First-principles data

Formula, Space group, System, Theory, Result
Th3Bi4, I-43d, -, DFT-r2SCAN, crystallographic density Dx 11.28 g/cm³; energy above the convex hull of competing phases -90 meV per atom; E_coh per atom 4.65 eV/atom
Sc3CdO (scandium cadmium oxide), #221, element: Cd, "PBEsol, harmonic", "PBEsol frequency of the lowest zone-center optical mode (imaginary given as negative) 144 cm-1; ω_max(Γ) (PBEsol, no NAC) 466 cm-1; PBEsol-calculated frequency of the lowest-lying cell-doubling phonon (negative for an unstable mode) 89 cm-1; most negative phonon frequency (PBEsol, 0 if no imaginary modes) 0 cm-1; maximum phonon frequency (PBEsol) 466 cm-1; ⟨ωph⟩ from PBEsol 232 cm-1"